First-principles data

flat-constrained layered hexagonal Al$_{0.67}$Sc$_{0.33}$N with 2.08% As substitution on the anion sublattice (0 GPa, Al$_{32}$Sc$_{16}$N$_{47}$As quasirandom supercell, single configuration) was studied in r2SCAN+rVV10, where its average effective coordination number of As equals 5.0 and its average bond length of As equals 2.319 Å.